First-principles data

Compound & Symmetry & Theory & Remark & Structural energy difference relative to the I4/mmm form [meV/atom] \\
\hline
hydrogen (H) & Cmce, No. 64 & rev-vdW-DF2 & - & -1.15 \\
Nb2O5 & Pmmn & DFT (r2SCAN) & - & -156.9 \\
Mg2SiO4 & P-3m1 & DFT (r2SCAN) & doubtful: it includes the strain energy of another functional's geometry & -48.65 \\
barium peroxide (BaO2) & Pnma, No. 62 & PET-MAD-S 1.6 (machine-learned potential) & - & 33.92 \\
tantala (Ta2O5) & Pbam, No. 55 & DFT (PBEsol) & doubtful: it includes the strain energy of another functional's geometry & -55.51 \\
rock-salt LiCl & Fm-3m & r2SCAN+D4 & - & -70.58 \\
mercurous iodide (HgI) & P6_3mc, No. 186 & SevenNet-0 (machine-learned potential) & doubtful: it includes the strain energy of another functional's geometry & 210.6 \\
barium disulfide (BaS2) & Cmce, No. 64 & PBE+D3 & doubtful: it includes the strain energy of another functional's geometry & -33.29 \\